{"formula": "one Cs atom on free-standing monolayer 1T-TiS2 with two S vacancies, one in each face and as close as they can be", "case": "at the transition state for passing through", "xc": "r2SCAN+rVV10", "deformation energy of the sheet [eV]": 3.36}
{"formula": "single Ti adatom on a free-standing pristine 1T-PtS2 monolayer", "case": "at the transition state for passing through", "xc": "r2SCAN+rVV10", "deformation energy of the sheet [eV]": 3.90}
{"formula": "Cs adatom on a free-standing 1H-WS2 monolayer with a nearest-neighbour S divacancy in the top layer", "case": "at the transition state for passing through", "xc": "r2SCAN+rVV10", "deformation energy of the sheet [eV]": 9.32}
{"formula": "one Se atom on free-standing pristine monolayer 1H-WS2", "case": "at the transition state for passing through", "xc": "r2SCAN+rVV10", "remark": "bonds of the sheet break open; new bonds form within the sheet", "sheet deformation energy [eV]": 8.85, "magnetic moment from the integrated net spin density [μ_B]": 0.00}
{"formula": "one W atom on free-standing monolayer 1H-MoS2 with Nb in place of one Mo", "case": "at the transition state for passing through", "xc": "r2SCAN+rVV10", "remark": "the path crosses beside the opening", "deformation energy of the sheet [eV]": 6.83}